- solid-phase Mn(C<sub>9</sub>H<sub>9</sub>S)(CO)<sub>3</sub>, P21/m phase, molecular solid, 2 formula units in each primitive cell: r2SCAN-D4//rev-vdW-DF2 (remark: the same calculation in rev-vdW-DF2 missed its lab check on differences between like compounds; melting and decomposition are ignored; this method overstates metal-organics' vapor pressures, on average over tenfold) log10 of the vapor pressure in Pa at 25 °C -0.5, log10 of the vapor pressure in Pa at 50 °C 0.8, log10 of the vapor pressure in Pa at 100 °C 3.0, log10 of the vapor pressure in Pa at 150 °C 4.6, temperature at which the vapour pressure of the solid reaches 1 Torr 352 K
- solid Al2(C17H32N3)2(OMe)2(Me)2 (C17H32N3 has SMILES CCN(CC)C(=NC1CCCCC1)[N-]C1CCCCC1), C2/c phase, molecular solid, 2 formula units in each primitive cell: r2SCAN+rVV10//rev-vdW-DF2 (remark: the same calculation in rev-vdW-DF2 missed its lab check on differences between like compounds; melting and decomposition are ignored) log10 of the vapor pressure in Pa at 25 °C -12.5, log10 of the vapor pressure in Pa at 200 °C -0.4, log10 of the vapor pressure in Pa at 250 °C 1.6, log10 of the vapor pressure in Pa at 300 °C 3.2, temperature at which the vapour pressure of the solid reaches 1 Torr 540 K
- solid Mo(dmamp)2(NtBu)2, molecular crystal, space group P-1, 2 formula units per primitive cell, hypothetical packing copied from the W analogue: rev-vdW-DF2 (remark: this method missed its lab check on differences between like compounds; melting and decomposition are ignored; this method overstates metal-organics' vapor pressures, on average over tenfold; this functional's sublimation energies depend on the pseudopotentials) log10 of the vapor pressure in Pa at 25 °C -3.9, log10 of the vapor pressure in Pa at 100 °C 0.5, log10 of the vapor pressure in Pa at 150 °C 2.6, log10 of the vapor pressure in Pa at 200 °C 4.2, temperature at which the vapour pressure of the solid reaches 1 Torr 411 K
- solid Re(Et)O3, P21/c phase, molecular solid, 4 formula units in each primitive cell: rev-vdW-DF2 (remark: this method missed its lab check on differences between like compounds; melting and decomposition are ignored; this method overstates metal-organics' vapor pressures, on average over tenfold; this functional's sublimation energies depend on the pseudopotentials) log10 of the vapor pressure in Pa at -50 °C -0.7, log10 of the vapor pressure in Pa at 0 °C 2.1, log10 of the vapor pressure in Pa at 25 °C 3.2, log10 of the vapor pressure in Pa at 50 °C 4.1, temperature at which the vapour pressure of the solid reaches 1 Torr 273 K